First-principles data

Within r²SCAN+rVV10 with HSE06 band edges, Pm-3m NbIr3 (110) on a R-3c LaAlO3 (10-14) substrate (remark: this method failed a lab check: a barrier's change between two metals on one substrate) is found to have a Schottky barrier height for electrons of 1.66 eV and a Schottky barrier height for holes of 3.58 eV.
Within r²SCAN with HSE06 band edges, YPb2 on top of β-Ga2O3 (001) (remark: this method failed its lab check) is found to have a Schottky barrier height for electrons of -0.19 eV and a Schottky barrier height for holes of 4.38 eV.
Cmcm ScGe2 (010) on an I-42m Cu2ZnGeSe4 (001) substrate was studied in r²SCAN+rVV10 with HSE06 band edges (remark: this method failed a lab check: a barrier's change between two metals on one substrate), where its Schottky barrier height for electrons equals -0.07 eV and its Schottky barrier height for holes equals 0.86 eV.
Within r²SCAN+rVV10 with HSE06 band edges, Ru (0001) on a ZnGa2O4 (001) (spinel type) substrate is found to have a Schottky barrier height for electrons of 1.07 eV.